Simulation summary

bare (110) face of tungsten, reaction Y(MeCp)3 → C18H20Y* + H* (by C-H scission; Y(MeCp)3 = tris(methylcyclopentadienyl)yttrium) at a full inhibitor layer of aniline (bound by aniline → C6H6N* + ½ H2; 2.7 per nm²), 1.48 nm² cell, gas at 10 Pa
functional: transition-state theory on rev-vdW-DF2//r2SCAN+rVV10
remark: not checked against measurements; the inhibitors move aside, over an unknown barrier; with estimated vibrations
Arrhenius activation energy at 250 °C, relative to the adsorbed state: 0.91 eV
log10 of the forward rate constant from the adsorbed state (s⁻¹) at 250 °C: 2.6
log10 of the reverse rate constant in s⁻¹ at 250 °C: 7.5
log10 of the reaction probability per surface collision at 250 °C: -8.1

Si(100)-(2×1), with one H on each dimer atom, carrying the product of Si-H* + MoO2Cl2 → Si-MoO2Cl* + HCl (with one of its O inserted into a bond of the surface), reaction MoOCl(μ-O)* + H2 → MoHO(μ-O)* + HCl, 1.18 nm² cell
functional: optB88-vdW//r2SCAN+rVV10
remark: not checked against measurements; a structure isn't fully relaxed; the precursor's own reaction is doubtful
energy of the adsorbed products relative to the separated reactants: 0.99 eV
ΔE, separated reactants → separated products: 1.73 eV

amorphous Al2O3 surface with an OH density of 7.2 nm⁻², reaction O-H* + MoO2(acac)2 → O-MoO2(acac)* + Hacac (MoO2(acac)2 = bis(acetylacetonato)dioxomolybdenum) at a full inhibitor layer of aniline (bound by aniline + OH* → C6H6N* + H2O; 4.5 per nm²), 1.11 nm² cell, gas at 10 Pa
functional: transition-state theory on rev-vdW-DF2//r2SCAN+rVV10
remark: not checked against measurements; a surface atom is drawn up, over an unknown barrier; crowded by its periodic images; from a constrained structure, not a true saddle; one patch of a glass that a learned potential made; the slab has a lower form; with estimated vibrations
log10 of the forward rate constant from the adsorbed state (s⁻¹) at 250 °C: -42.4

bare TiN(100), reaction Y(MeCp)3 → Y(MeCp)2* + MeCp* (Y(MeCp)3 = tris(methylcyclopentadienyl)yttrium) at a full inhibitor layer of butanethiol (bound by BuSH → C4H9S* + ½ H2; 5.6 per nm²), less one molecule per cell,, 1.78 nm² cell, gas at 10 Pa
functional: transition-state theory on rev-vdW-DF2//r2SCAN+rVV10
remark: not checked against measurements; a surface atom is drawn up, over an unknown barrier; from a constrained structure, not a true saddle; its electronic state is in doubt; the reference layer relaxed to a lower form; with estimated vibrations
log10 of the forward rate constant from the adsorbed state (s⁻¹) at 250 °C: -64.5